Computed values

Formula, Space group, System, Functional, Result
U2Ir2Sn, "P4/mbm, No. 127", "neutral Sn-site vacancy (VSn), 30-site supercell", GGA-PBEsol, N(E) within ~0.4 eV of E_F 2.258 states/eV per atom; spin polarization near E_F 37.13 %; largest atomic spin magnetic moment 0.731 Bohr magnetons
Zr6C2O, "Pnnm, No. 58", -, HSE06, N(E) within ~0.4 eV of E_F 0.526 states/eV per atom
Co5Pd, "P-3m1, No. 164", -, BEEF-vdW, N(E) within ~0.4 eV of E_F 1.017 states/eV per atom; spin polarization near E_F -65.54 %; largest atomic spin magnetic moment 1.811 Bohr magnetons
Nb2Mn3Ge, R-3m, -, HSE06, N(E) within ~0.4 eV of E_F 0.504 states/eV per atom; spin polarization near E_F -13.14 %; largest atomic spin magnetic moment 2.996 Bohr magnetons